Formula & Symmetry & Case & Method & Seebeck coefficient at 600 K (doping 1e+18 per cm³) [μV/K] & Seebeck coefficient at 600 K (doping 1e+19 per cm³) [μV/K] & Seebeck coefficient at 600 K (doping 1e+20 per cm³) [μV/K] & Seebeck coefficient at 600 K (doping 1e+21 per cm³) [μV/K] \\
\hline
La4O4Se3 & Amm2 & holes & r2SCAN + SOC & 723 & 524 & 326 & 123 \\
pyrite-type PtBi$_2$ & - & n-type carriers & HSE06 + SOC & 13 & 13 & 10 & -25 \\